DFT results

* orthorhombic distrontium silicide: PBE longest Si–X distance (X = first-shell neighbor) 3.839 Å
* willemite-II trisilicon tetranitride, ε = +3% along [001], all other strain components zero: HSE06@PBE calculated band gap 5.37 eV [experimental value: unstrained Si3N4 (amorphous): band gap 5.0 eV (stoichiometric)]
* Ge<sub>9</sub>Si<sub>5</sub> in R3m, No. 160, +1.6% biaxial strain in (0001), no Poisson relaxation: PBE total energy per atom referenced to zero strain 6.366 meV atom⁻¹, mean in-plane stress (negative in compression) 2.710 GPa
* FeAgSrO<sub>3</sub> in P2/m, No. 10: PBE calculated band gap 0.00 eV
* ordered PdSe<sub>0.75</sub>S<sub>1.25</sub> in R3, No. 146, +3% biaxial strain parallel to (10-10): PET-OMat-S (machine-learned potential) total energy per atom referenced to zero strain 8.787 meV atom⁻¹, mean in-plane stress (negative in compression) 2.711 GPa
* molybdenum(IV) sulfide, two-dimensional structure, biaxial in-plane strain ε = +2.4%: HSE06@PBE calculated band gap 1.66 eV
* ordered BaZr<sub>0.5</sub>Ti<sub>0.5</sub>O<sub>3</sub> in P4/mmm, No. 123, -1.5% biaxial strain parallel to (001): rigid-ion Morse (force field) total energy per atom referenced to zero strain 6.809 meV atom⁻¹, mean in-plane stress (negative in compression) -5.418 GPa
* rock salt magnesium monosulfide: r2SCAN ν (Hill average) 0.210, polycrystalline longitudinal elastic wave velocity v<sub>l</sub> 7.709 km/s, transverse acoustic velocity v<sub>T</sub> in polycrystalline form 4.671 km/s, Debye temperature Θ<sub>D</sub> from the average sound velocity 591.9 K
* Hf<sub>2</sub>CN in C2/m, No. 12, C2/m site ordering: revTPSS (remark: doubtful: it includes the strain energy of another functional's geometry) ΔH<sub>f</sub> -1.55 eV atom⁻¹
* cubic potassium tantalum oxide, -2.4% biaxial strain parallel to (001): GW (G₀W₀@LDA) calculated band gap 3.68 eV [experimental value: unstrained KTaO3 (perovskite, Pm-3m): band gap 3.5 eV (approximate)]
* MoW3Te8, sheet: HSEsol CBM depth below vacuum 3.48 eV
* ordered MnS<sub>0.5</sub>Se<sub>0.5</sub> in P3m1, No. 156: PBE (remark: not the ground state; doubtful) mean density of states in a window of roughly ±0.2 eV centred on E<sub>F</sub> 0.343 states/eV per atom, electron spin polarization in an energy window around E<sub>F</sub> -36.74 %
* Hf2Zr3Ti3Si8 in Pmm2: optB88-vdW (remark: doubtful: it includes the strain energy of another functional's geometry) ΔH<sub>f</sub> -0.45 eV atom⁻¹
* AlGaInP<sub>3</sub> in Cm, No. 8, under 4 GPa pressure: PBEsol+D3(BJ) (remark: doubtful) m<sub>e</sub>* 0.33 m_0
* ordered Sn<sub>0.5</sub>Si<sub>0.5</sub>O<sub>2</sub> in Fmmm, No. 69, fixed GeSiO<sub>4</sub> cell: revPBE calculated minimum direct energy gap 2.900 eV
* CoMn in P-6m2, No. 187: LDA mean density of states in a window of roughly ±0.2 eV centred on E<sub>F</sub> 1.247 states/eV per atom, mean Fermi velocity ⟨v<sub>F</sub>⟩ 3.288 10⁵ m/s
* MgSnTa2O8 in Amm2, -0.5% biaxial strain in the (010) plane: PET-OMat-S (machine-learned potential) average volume per atom 14.0 Å³ per atom
* potassium tetrafluorochlorate(III) in I4/mcm, No. 140: PET-MAD-S 1.6 (machine-learned potential) average volume per atom 16.7 Å³ per atom
* Ta<sub>2</sub>CuLiO<sub>6</sub> in R32, No. 155: PBE (remark: doubtful: it includes the strain energy of another functional's geometry) ΔH<sub>f</sub> -2.32 eV atom⁻¹
* HfSn3S3Se5 in Pm, -0.75% biaxial strain in the (001) plane: SevenNet-0+D3(BJ) (machine-learned potential) average volume per atom 24.1 Å³ per atom
* RuW in R-3m, No. 166: SevenNet-l3i5 (machine-learned potential) average volume per atom 15.2 Å³ per atom
* Sn<sub>3</sub>As<sub>2</sub> in Pn-3m, No. 224, under 1 GPa pressure: PET-OMat-S (machine-learned potential) average volume per atom 30.8 Å³ per atom
* AgIn in P-6m2: PET-OMat-S (machine-learned potential) lowest ω<sub>opt</sub>(Γ) (< 0 if imaginary) 72.35 cm^-1
* dibismuth tritelluride, two-dimensional structure: MACE-MPA-0 (machine-learned potential) in-plane ⟨Y<sub>2D</sub>⟩ 45.89 N/m